Calculations on Ba1 Ca1 Hf1 O6 Zr1 [Pm, No. 6] (+3% strain along [100], no Poisson relaxation) with r2SCAN yield an energy relative to the unstrained cell of 7.720 meV/atom and a uniaxial stress, positive in tension of 5.720 GPa.
Calculations on SiO2 [P6222] (+1.5% uniaxial strain along [1-100], other dimensions held) with non-SCC DFTB (tight binding) yield an energy relative to the unstrained cell of 1.898 meV/atom and a uniaxial stress, positive in tension of 3.117 GPa.